Computed values

- bare ruthenium(0001), reaction HfCpCl3 → Hf(C5H5)Cl2* + Cl* (HfCpCl3 = trichloro(cyclopentadienyl)hafnium) at a full inhibitor layer of bis(dimethylamino)dimethylsilane (bound by SiMe2(NMe2)2 → SiC6H17N2* + ½ H2; 1.9 per nm²), supercell area of 1.57 nm²: r2SCAN+rVV10 (remark: the inhibitors move aside, over an unknown barrier) reacting Hf-Cl distance at the transition state 2.85 Å, reacting Hf-Ru distance at the transition state 2.69 Å, reacting Cl-Ru distance at the transition state 2.59 Å
- bare tungsten(110), reaction HfCl4 → HfCl3* + Cl* at a full inhibitor layer of trimethylamine (bound by NMe3 → C3H8N* + ½ H2; 3.4 per nm²), supercell area of 1.48 nm²: r2SCAN+rVV10 (remark: the inhibitors move aside, over an unknown barrier) reacting Hf-Cl distance at the transition state 3.07 Å, reacting Hf-W distance at the transition state 3.22 Å, reacting Cl-W distance at the transition state 2.47 Å
- bare copper(111), reaction HfCl4 → HfCl3* + Cl* at a full inhibitor layer of pivalic acid (bound by tBuCOOH → C5H9O2* + ½ H2; 3.4 per nm²), supercell area of 1.48 nm²: r2SCAN+rVV10 (remark: the inhibitors move aside, over an unknown barrier) reacting Hf-Cl distance at the transition state 2.96 Å, reacting Hf-Cu distance at the transition state 3.05 Å, reacting Cl-Cu distance at the transition state 2.47 Å
- clean (100)-oriented TiC surface, reaction HfCl4 → HfCl3* + Cl* at a full inhibitor layer of butanethiol (bound by BuSH → C4H9S* + H*; 2.5 per nm²), supercell area of 1.21 nm²: r2SCAN+rVV10 (remark: an unconfirmed saddle) reacting Hf-Cl distance at the transition state 3.43 Å, reacting Hf-Ti distance at the transition state 3.16 Å, reacting Cl-C distance at the transition state 5.10 Å